Computed values

According to r2SCAN, LaZr2TiN5 [P21] has an enthalpy of formation of -1.72 eV per atom.
At the r²SCAN+rVV10 level, AsTeO4Br [No. 4] shows a density ρ of 4.92 g/cc, a formation energy with respect to competing phases of 11 meV per atom and a cohesive energy (E_coh) of 3.70 eV per atom.
At the r2SCAN level, Mo3GaC2 [P-6m2] shows an enthalpy of formation of -0.10 eV per atom.
According to r²SCAN+rVV10, CdAlSbTe [No. 160] has a density ρ of 5.11 g/cc, a formation energy with respect to competing phases of 15 meV per atom and a cohesive energy (E_coh) of 2.96 eV per atom.
According to r²SCAN+rVV10, Al2Te2S [No. 9] has a theoretical E_g^dir of 2.66 eV.
At the r2SCAN level, the (011) surface of B19 WIr shows an electron work function of 4.74 eV.
At the r2SCAN level, Y2Ge3N4 [No. 4] shows a net spin moment of 0.00 Bohr magnetons per atom.
At the r2SCAN level, Al3NbO6 [No. 8] (non-spin-polarized) shows a mean atomic volume of 10.1 A^3/atom.
At the r²SCAN+rVV10 level, ThCu5Sb3 [No. 11] shows a net spin moment of 0.00 Bohr magnetons per atom.
According to r2SCAN, CaIn2TiO6 [No. 7] has a net spin moment of 0.00 Bohr magnetons per atom.
At the r2SCAN level, MgZn3S4 [No. 5] shows an incompressibility of 83 GPa.
According to r²SCAN+U, Ni2HfO4 [No. 13] (remark: the magnetic order is undecided) has a net spin moment of 0.11 Bohr magnetons per atom.
According to AFQMC on cohesion (with the RPA's size correction), Au3GaO4 [No. 2] has an E_coh (AFQMC) of 3.66 eV per atom and a correlation fraction of the cohesive energy (E_coh^corr/E_coh) of 63 %.
At the r2SCAN level, ScGa2AlO6 [R3] shows a net spin moment of 0.00 Bohr magnetons per atom.
According to r2SCAN, Ba2MgO3 [No. 15] has an incompressibility of 78 GPa.
At the r²SCAN+D4 level, W3Te2S12 [No. 1] shows a density ρ of 4.71 g/cc and a formation energy with respect to competing phases of 64 meV per atom.
According to revTPSS, Na2SrTi3Se6 [No. 12] (remark: the magnetic order is undecided) has a net spin moment of 0.08 Bohr magnetons per atom.
At the HSE06 level, AgFeF5 [No. 12] shows a mean atomic volume of 14.8 A^3/atom.
According to r²SCAN+U, Al2VO4 [No. 63] has a theoretical band gap E_g of 1.56 eV.
At the r2SCAN level, the (112) surface of MnFe2PtB2 [No. 109] shows a surface energy σ of 1.83 J m⁻².
According to r2SCAN, YAl3S6 [Ibam] has a mean atomic volume of 24.6 A^3/atom.
At the r²SCAN+rVV10 level, GeSiSe4 [No. 12] shows a mean atomic volume of 26.8 A^3/atom.
At the r2SCAN level, LaMg2GaO5 [No. 2] shows a mean atomic volume of 11.1 A^3/atom.
According to r2SCAN, Mn3FePt2 [No. 65] has a mean atomic volume of 14.1 A^3/atom.